First-principles data

Q: What does r²SCAN+rVV10 give for Ga-doped rutile TiO2 with 2 Ga replacing Ti and 1 O vacancy per 8 formula units (most stable candidate in the search, (110) layer of P1 symmetry locked in plane to the RuO2 lattice) (remark: not checked against measurements; for one orientation of the dopants)?
A: The average bond length dav of Ga is 1.930 Å, the minimum bond length around Ga is 1.871 Å, the effective coordination number of Ga is 4.9, the maximum displacement of gallium atoms from their ideal sites is 0.37 Å, the average bond length dav of Ti is 1.943 Å and the minimum bond length around Ti is 1.763 Å.

Task: estimate the r²SCAN+rVV10 result for Ga-doped rutile TiO2 with 2 Ga replacing Ti and 1 O vacancy per 8 formula units ((110) film, biaxial strain ε = +2%, minimum-energy configuration among those sampled, P1) (remark: not checked against measurements; for one orientation of the dopants).
Answer: average bond length dav of Ga 1.940 Å, minimum bond length around Ga 1.880 Å, effective coordination number of Ga 4.9, maximum displacement of gallium atoms from their ideal sites 0.37 Å, average bond length dav of Ti 1.943 Å and minimum bond length around Ti 1.760 Å

Task: estimate the r²SCAN+rVV10 result for Ga/Nb-substituted SrHfO3 in the perovskite structure (1 Hf-site Ga and 1 Hf-site Nb per 8 f.u.) (lowest-energy arrangement identified, zero stress, space group P-1) (remark: not checked against measurements).
Answer: average bond length dav of Ga 2.013 Å, minimum bond length around Ga 1.984 Å, effective coordination number of Ga 5.9, maximum displacement of gallium atoms from their ideal sites 0.00 Å and maximum displacement of oxygen atoms from their ideal sites 0.49 Å